First-principles data

At the rev-vdW-DF2 level, the band of the antisymmetric C-H stretch of CH3 bonded to N (mixed with the antisymmetric C-H stretch of CH3 bonded to Si; the higher in wavenumber of 2 such; 2 modes per cell) at the reacting site after the step O-H* + SiMe3(NMe2) → O-SiMe2(NMe2)* + CH4 on amorphous SiO₂ with 4.1 OH/nm² (slab model with a cell area of 1.5 nm²) (remark: one small patch, and a learned potential made the glass; the product may have lower forms) shows an average bond length for the stretching mode of 1.100 angstrom.